First-principles data

monoclinic β-Ga2O3 (C2/m) with 1.67% of the Ga atoms replaced by P (6.3×10²⁰ cm⁻³), periodically repeated neutral dopants, site with 4 O neighbors and point symmetry m, r2SCAN lattice constants of the pristine host, no SOC; LAK on r2SCAN geometries (remark: not checked against measurements); EF relative to the CB edge: 1.183 eV
P6_3mc AlN with a substitutional O_N concentration of 6.7×10²⁰ cm⁻³ (1.39% of N sites), neutral dopants in a periodic supercell, undoped r2SCAN lattice parameters, without SOC; r2SCAN (remark: not checked against measurements; the Fermi level is uncertain; the sampled k-points may miss some valleys); EF relative to the CB edge: 0.726 eV
BP (F-43m) with Se on 6.25% of the P sites (2.7×10²¹ cm⁻³), periodic array of neutral dopants, at the undoped r2SCAN lattice, no spin-orbit coupling; LAK on r2SCAN geometries (remark: not checked against measurements); EF relative to the CB edge: 0.441 eV
rutile GeO2 (P42/mnm) doped with F on 3.12% of the O sites (2.2×10²¹ cm⁻³), neutral dopants in a periodic supercell, undoped r2SCAN lattice parameters, without SOC; r2SCAN (remark: not checked against measurements); electron Fermi energy (EF − Ec) with the donors replaced by host atoms and their electrons compensated by jellium: 1.572 eV
cubic SrTiO3 (Pm-3m) with Ta on 6.25% of the Ti sites (1.0×10²¹ cm⁻³), periodic array of neutral dopants, at the undoped r2SCAN lattice, no spin-orbit coupling; r2SCAN (remark: not checked against measurements; forms that distort the whole host were lower); EF relative to the CB edge: 0.156 eV
Zn2SnO4 (P4122) with Ti at 3.1×10²¹ cm⁻³ on 12.5% of Zn sites, uncharged dopants in a regular array, each next to 6 oxygen atoms, r2SCAN lattice as before doping, SOC ignored; LAK on r2SCAN geometries (remark: not checked against measurements; dopant states pin the Fermi level, so the carrier count is an estimate); Fermi energy measured from the bottom of the conduction band for rigid filling of the undoped host bands with as many electrons: 1.762 eV; DOS at the Fermi level in the rigid-band approximation (undoped host, same electron density): 3.1e+21 per eV per cm³
Br-doped wurtzite CdSe (P6₃mc) with 6.25% of the Se sites replaced by Br (1.1×10²¹ cm⁻³), neutral dopant repeated periodically, cell clamped at the dopant-free r2SCAN+rVV10 lattice, SO coupling ignored; r2SCAN (remark: not checked against measurements); EF relative to the CB edge: 1.456 eV
Br-doped CdTe (F-43m, 4.5×10²⁰ cm⁻³, 3.12% of Te sites substituted), neutral dopant repeated periodically, cell clamped at the dopant-free r2SCAN+rVV10 lattice, SO coupling ignored; TASK on r2SCAN geometries (remark: not checked against measurements; the sampled k-points may miss some valleys); electron Fermi energy (EF − Ec) with the donors replaced by host atoms and their electrons compensated by jellium: 0.888 eV
BP (F-43m) at 3.12% Se occupancy of the P site (1.3×10²¹ Se atoms per cm³), neutral dopants in a periodic supercell, undoped r2SCAN lattice parameters, without SOC; LAK on r2SCAN geometries (remark: not checked against measurements); EF relative to the CB edge: 0.281 eV
orthorhombic Pmc2₁ MgZnO2 with F at 1.3×10²¹ cm⁻³ on 3.12% of O sites, ordered alloy, periodic array of neutral dopants, site beside 2 Mg and 2 Zn, at the undoped r2SCAN lattice, site symmetry m, no spin-orbit coupling; LAK on r2SCAN geometries (remark: not checked against measurements; another form is close in energy, and other methods may prefer it); EF relative to the CB edge: 1.053 eV
SrTiO3 in the cubic Pm-3m structure with 2.08% of the O atoms replaced by H (1.0×10²¹ cm⁻³), neutral dopants in a periodic supercell, undoped r2SCAN lattice parameters, without SOC; HSE06 on r2SCAN geometries (remark: not checked against measurements); Fermi energy measured from the bottom of the conduction band for rigid filling of the undoped host bands with as many electrons: 0.167 eV; DOS at the Fermi level in the rigid-band approximation (undoped host, same electron density): 1.1e+22 per eV per cm³
MgZnO2 (Pmc21) with Mo on 3.12% of the Zn sites (6.6×10²⁰ cm⁻³), ordered alloy, periodic array of neutral dopants, at the undoped r2SCAN lattice, site symmetry 1, no spin-orbit coupling; LAK on r2SCAN geometries (remark: not checked against measurements; another form is close in energy, and other methods may prefer it); electron Fermi energy (EF − Ec) with the donors replaced by host atoms and their electrons compensated by jellium: 0.741 eV
wurtzite CdS (P63mc) with In on 6.25% of the Cd sites (1.2×10²¹ cm⁻³), periodic array of neutral dopants, at the undoped r2SCAN+rVV10 lattice, no spin-orbit coupling; HSE06 on r2SCAN geometries (remark: not checked against measurements); electron Fermi energy (EF − Ec) with the donors replaced by host atoms and their electrons compensated by jellium: 1.424 eV
Te-doped InSb (F-43m, 4.5×10²⁰ cm⁻³, 3.12% of Sb sites substituted), neutral dopant repeated periodically, cell clamped at the dopant-free r2SCAN+rVV10 lattice, SO coupling ignored; LAK on r2SCAN geometries (remark: not checked against measurements; the sampled k-points may miss some valleys); EF relative to the CB edge: 0.867 eV
R3m InGaZnO4 with W substituted for 6.25% of the Ga atoms (7.7×10²⁰ cm⁻³), Ga and Zn in separate layers, periodic neutral dopants, undoped r2SCAN lattice, site symmetry 3m, no SOC; LAK on r2SCAN geometries (remark: not checked against measurements; another form is close in energy, and other methods may prefer it); electron Fermi energy (EF − Ec) with the donors replaced by host atoms and their electrons compensated by jellium: 0.973 eV
cubic BN (F-43m) with Sn on 6.25% of the B sites (5.3×10²¹ cm⁻³), periodic array of neutral dopants, at the undoped r2SCAN lattice, no spin-orbit coupling; r2SCAN (remark: not checked against measurements); electron Fermi energy (EF − Ec) with the donors replaced by host atoms and their electrons compensated by jellium: 1.132 eV
Bi-substituted ZnO (P63mc, Zn-site dopant fraction 2.78%, dopant concentration 1.2×10²¹ cm⁻³), neutral dopants in a periodic supercell, undoped r2SCAN lattice parameters, without SOC; LAK on r2SCAN geometries (remark: not checked against measurements); electron Fermi energy (EF − Ec) with the donors replaced by host atoms and their electrons compensated by jellium: 1.185 eV
anatase TiO2 (I41/amd) with a 0.781% H fraction on the O sublattice (4.6×10²⁰ cm⁻³), neutral dopants in a periodic supercell, undoped r2SCAN lattice parameters, without SOC; LAK on r2SCAN geometries (remark: not checked against measurements); electron Fermi energy (EF − Ec) with the donors replaced by host atoms and their electrons compensated by jellium: 0.206 eV
cubic ZnS (F-43m) doped with I on 3.12% of the S sites (8.0×10²⁰ cm⁻³), neutral dopants in a periodic supercell, undoped r2SCAN lattice parameters, without SOC; HSE06 on r2SCAN geometries (remark: not checked against measurements; the sampled k-points may miss some valleys); EF relative to the CB edge: 1.029 eV
BN in the cubic F-43m structure with 1.56% of the N atoms replaced by Se (1.3×10²¹ cm⁻³), neutral dopants in a periodic supercell, undoped r2SCAN lattice parameters, without SOC; HSE06 on r2SCAN geometries (remark: not checked against measurements); electron Fermi energy (EF − Ec) with the donors replaced by host atoms and their electrons compensated by jellium: 0.505 eV
SrTiO3 in the cubic Pm-3m structure with 6.25% of the Ti atoms replaced by Sb (1.0×10²¹ cm⁻³), neutral dopants in a periodic supercell, undoped r2SCAN lattice parameters, without SOC; LAK on r2SCAN geometries (remark: not checked against measurements; forms that distort the whole host were lower); Fermi energy measured from the bottom of the conduction band for rigid filling of the undoped host bands with as many electrons: 0.147 eV; DOS at the Fermi level in the rigid-band approximation (undoped host, same electron density): 1.3e+22 per eV per cm³
wurtzite CdSe (P63mc) with Cl on 2.78% of the Se sites (4.9×10²⁰ cm⁻³), periodic array of neutral dopants, at the undoped r2SCAN+rVV10 lattice, no spin-orbit coupling; TASK on r2SCAN geometries (remark: not checked against measurements); Fermi energy measured from the bottom of the conduction band for rigid filling of the undoped host bands with as many electrons: 0.955 eV; DOS at the Fermi level in the rigid-band approximation (undoped host, same electron density): 1.1e+21 per eV per cm³
InSb (F-43m) with S on 3.12% of the Sb sites (4.5×10²⁰ cm⁻³), periodic array of neutral dopants, at the undoped r2SCAN+rVV10 lattice, no spin-orbit coupling; r2SCAN (remark: not checked against measurements; the sampled k-points may miss some valleys); electron Fermi energy (EF − Ec) with the donors replaced by host atoms and their electrons compensated by jellium: 0.938 eV
Sn-doped AlP (F-43m, 3.8×10²⁰ cm⁻³, 1.56% of Al sites substituted), neutral dopants in a periodic supercell, undoped r2SCAN lattice parameters, without SOC; HSE06 on r2SCAN geometries (remark: not checked against measurements); EF relative to the CB edge: 0.237 eV
Zn2SnO4 (P4122) with Hf at 1.5×10²¹ cm⁻³ on 6.25% of Zn sites, ordered neutral dopants, site CN = 6 (O neighbors), undoped-host lattice (r2SCAN), site sym. 2, w/o SOC; r2SCAN (remark: not checked against measurements; another form is close in energy, and other methods may prefer it); Fermi energy measured from the bottom of the conduction band for rigid filling of the undoped host bands with as many electrons: 1.912 eV; DOS at the Fermi level in the rigid-band approximation (undoped host, same electron density): 3.6e+21 per eV per cm³
Sb_Sn-doped Zn2SnO4 (P4122) at 6.25% Sn-site occupancy, 7.7×10²⁰ cm⁻³, neutral dopants in a periodic supercell, undoped r2SCAN lattice parameters, without SOC; TASK on r2SCAN geometries (remark: not checked against measurements); EF relative to the CB edge: 0.865 eV
AlAs (F-43m) with Se on 3.12% of the As sites (6.8×10²⁰ cm⁻³), periodic array of neutral dopants, at the undoped r2SCAN lattice, no spin-orbit coupling; HSE06 on r2SCAN geometries (remark: not checked against measurements); EF relative to the CB edge: 0.327 eV
Si-doped GaSb (F-43m, 5.5×10²⁰ cm⁻³, 3.12% of Ga sites substituted), neutral dopant repeated periodically, cell clamped at the dopant-free r2SCAN+rVV10 lattice, SO coupling ignored; LAK on r2SCAN geometries (remark: not checked against measurements); Fermi energy measured from the bottom of the conduction band for rigid filling of the undoped host bands with as many electrons: 0.464 eV; DOS at the Fermi level in the rigid-band approximation (undoped host, same electron density): 3.2e+21 per eV per cm³
In2O3 in the Ia-3 structure with 1.04% substitution of O by Br (4.8×10²⁰ cm⁻³), neutral dopants in a periodic supercell, undoped r2SCAN lattice parameters, without SOC; TASK on r2SCAN geometries (remark: not checked against measurements); electron Fermi energy (EF − Ec) with the donors replaced by host atoms and their electrons compensated by jellium: 0.761 eV
GaAlAs2 (P-4m2) at a substitutional S doping level of 1.4×10²¹/cm³ (6.25% of As positions), ordered alloy phase, periodic dopants in the neutral charge state, undoped r2SCAN lattice vectors, spin-orbit effects omitted; r2SCAN (remark: not checked against measurements); Fermi energy measured from the bottom of the conduction band for rigid filling of the undoped host bands with as many electrons: 0.552 eV; DOS at the Fermi level in the rigid-band approximation (undoped host, same electron density): 7.2e+21 per eV per cm³
heavily Si-doped γ-InSe (R3m), [Si] = 5.3×10²⁰ cm⁻³ (3.12% of In sites), 3D bulk layered phase, charge-neutral ordered dopants, site bonded to 3 Se and 1 In, upper half of its layer along z, undoped r2SCAN+rVV10 cell, 3m dopant site, no spin-orbit; LAK on r2SCAN+rVV10 geometries (remark: not checked against measurements; another form is close in energy, and other methods may prefer it; the sampled k-points may miss some valleys); electron Fermi energy (EF − Ec) with the donors replaced by host atoms and their electrons compensated by jellium: 0.650 eV
InGaZnO4 (R3m) containing 1.4×10²¹ cm⁻³ of Re_In defects (11.1% of In sites), Ga/Zn layer-ordered crystal, periodic neutral dopants, pristine r2SCAN cell, no SOC; r2SCAN (remark: not checked against measurements); Fermi energy measured from the bottom of the conduction band for rigid filling of the undoped host bands with as many electrons: 1.338 eV; DOS at the Fermi level in the rigid-band approximation (undoped host, same electron density): 2.1e+21 per eV per cm³